Q: What does DFT (PBEsol) give for Pd substituting for Pt in PtCu3 in Pm-3m (1 in 8)?
A: The N(E) within ~0.4 eV of EF is 0.501 states/eV per atom.

Task: estimate the DFT (r2SCAN) result for anatase titania (101) (d_slab = 7.0 Å).
Answer: surface energy γ 0.60 J/m^2
Measurements on TiO2 (anatase, I41/amd) find a mean surface energy of 0.74 J/m² (anhydrous surface).

Task: estimate the DFT (r2SCAN) result for the (100) face of TiSiO4 (titanium orthosilicate) in P-42_1m, no. 113 (d_slab = 6.6 Å).
Answer: calculated lowest direct bandgap 2.599 eV

Task: estimate the WC result for In2Zn in Fm-3m, no. 225 (remark: doubtful).
Answer: N(E) within ~0.4 eV of EF 0.326 states/eV per atom

Q: What does MS2 give for Cs2AgBiBr6 in Fm-3m?
A: The calculated Eg is 1.41 eV.
Experiment gives it a band gap of 2.1 eV (double perovskite, indirect, approximate).

Task: estimate the PBEsol+DMFT result for substitutional hafnium on the scandium site in Au2RhSc in I4/mmm, no. 139 (site fraction 1/9).
Answer: long-time d-shell moment in the paramagnet (maximum over sites) 0.047 Bohr magnetons and largest instantaneous d-shell moment m_inst 1.138 Bohr magnetons

Q: What does AM05 give for a film with its surfaces parallel to the (110) planes of Ni2W (slab thickness ca. 11 Å, Miller indices {111} referred to the underlying cubic lattice)?
A: The work function is 4.83 eV.

Q: What does DFT (r2SCAN) give for ZnScLa2 (110) in P4mm, no. 99 (d_slab = 7.5 Å)?
A: The surface energy γ is 0.84 J/m^2.

Task: estimate the hybrid DFT (HSE06) result for Al2Ga4P4SbAs in Cmmm, no. 65.
Answer: N(E) within ~0.4 eV of EF 0.355 states/eV per atom

Q: What does r²SCAN+rVV10 give for a neutral Ni vacancy (site 2 of 2) in HfTaNi6 in P-6m2 (24-atom cell)?
A: The N(E) within ~0.4 eV of EF is 0.471 states/eV per atom.

Q: What does HISS give for Zn3Cd2S2Se3 (11-20) in R3m, no. 160 (d_slab = 6.0 Å)?
A: The electron affinity (EA) is 3.49 eV.

Q: What does SevenNet-0 (machine-learned potential) give for substitutional phosphorus on the mercury site in zinc blende mercuric selenide in F-43m, no. 216 (site fraction 1/16)?
A: The ΔE_sub is 1.28 eV.

Q: What does hybrid DFT (HSE06) give for ZnHg2S3 in Cmc2_1, no. 36?
A: The unit cell dimension a is 12.19 angstrom, the cell length b is 7.044 angstrom, the c is 6.637 angstrom, the crystal density is 6.559 g/cm³, the mean nearest-neighbour (NN) spacing is 2.421 angstrom and the minimum interatomic distance is 2.351 angstrom.

Task: estimate the r²SCAN+SOC result for the (100) surface of β-MoGe2 in I4/mmm (4.9 Å film).
Answer: calculated Eg 0.00 eV
As measured, bulk MoGe2 (phase not stated) has a band gap of 0 eV (metallic, no gap).

Task: estimate the r²SCAN+D3(BJ)-ATM result for IrMo in P4/mmm, no. 123.
Answer: calculated Eg 0.00 eV
As measured, IrMo (Pmma) has a band gap of 0 eV (a metal, no gap).

Task: estimate the DFT (PBEsol) result for the (101) surface of Ti5Fe4Ga in P4/mmm (8.6 Å film).
Answer: calculated Eg 0.00 eV

Q: What does HISS give for CoMnGe (10-10) in P6_3/mmc, no. 194 (d_slab = 10.4 Å)?
A: The magnetic moment per atom is 1.63 μB/atom.

Task: estimate the DFT (PBEsol) result for Sn4Ni4Cu6AgIn in C2/m, no. 12.
Answer: E_form -0.05 eV per atom

Task: estimate the r²SCAN+SOC result for Cu2RhHf3 in P4/mmm, no. 123.
Answer: N(E) within ~0.2 eV of EF 1.006 states/eV per atom

Q: What does DFT (PBEsol) give for PbSnIn2Ta8C4 in Imm2, no. 44?
A: The mean atomic volume is 15.5 Å3/atom.

Task: estimate the SOGGA11 result for substitutional carbon on the sulfur site (site 1 of 3) in GeS2 (germanium(IV) sulfide) in Fdd2, no. 43 (site fraction 1/24).
Answer: total magnetization of the cell 2 Bohr magnetons and largest single-site spin moment (m_max) 0.860 Bohr magnetons

Q: What does PBEsol+D3(BJ) give for Na5Cl4Br (010) in C2/m, no. 12 (d_slab = 4.0 Å)?
A: The electron affinity (EA) is 2.04 eV.

Q: What does hybrid DFT (HSE06) give for Sn3Au3In in R-3, no. 148?
A: The N(E) within ~0.4 eV of EF is 0.365 states/eV per atom.

Task: estimate the HSEsol result for Ir substituting for Rh in TaRhCu4 in F-43m (1 in 4).
Answer: N(E) within ~0.4 eV of EF 0.201 states/eV per atom

Task: estimate the DFT (PBEsol) result for Ni2LaO4 in C2/c, no. 15 (remark: doubtful: it relaxed to a cell whose proportions differ from the given one's by over 8%).
Answer: N(E) within ~0.4 eV of EF 0.611 states/eV per atom, spin polarisation in the vicinity of the Fermi level -50.61 % and largest single-site spin moment (m_max) 0.399 Bohr magnetons

Task: estimate the MACE-MPA-0 (machine-learned potential) result for InZr2 in C2/m, no. 12.
Answer: Voigt–Reuss–Hill shear modulus 39.90 GPa, E_VRH 105.1 GPa, VRH Poisson's ratio 0.317, polycrystalline longitudinal elastic wave velocity vl 4.516 km/s, vt (polycrystal) 2.338 km/s and Debye temperature from elastic constants 275.8 K

Q: What does rVV10 give for an atomically thin sheet of SnTe (tin(II) telluride) in Pnma, no. 62 (3-layer)?
A: The energy of cleavage is 0.52 J/m^2.

Q: What does DFT (r2SCAN) give for Pt3PdSe8 in R-3, no. 148?
A: The N(E) within ~0.4 eV of EF is 0.608 states/eV per atom, the VRH Poisson's ratio is 0.378, the polycrystalline longitudinal elastic wave velocity vl is 4.035 km/s, the vt (polycrystal) is 1.785 km/s and the Debye temperature from elastic constants is 221.7 K.

Q: What does hybrid DFT (HSE06) give for Pd6Y2B (0001) in R-3m, no. 166 (d_slab = 4.6 Å)?
A: The work function is 4.14 eV.

Q: What does HSE12s give for an atomically thin sheet of Nb3SBr7 in P3m1, no. 156 (2-layer)?
A: The calculated lowest direct bandgap is 0.715 eV.

Q: What does DFT (PBEsol) give for Zn substituting for Al in double perovskite Sr2AlTaO6 in Fm-3m (1 in 4) (remark: doubtful)?
A: The total magnetization of the cell is 1 Bohr magnetons.

Q: What does DFT (PBEsol) give for substitutional copper on the platinum site (next to 6 S) in a sheet of Pt3SeS5 (site fraction 1/9)?
A: The unit cell dimension a is 3.551 angstrom, the cell length b is 18.44 angstrom, the z_max − z_min of the atomic positions is 2.643 angstrom, the average bond length at the dopant site (6 nearest neighbors) is 2.352 angstrom and the per-atom area change ΔA/A0 is -0.680 %.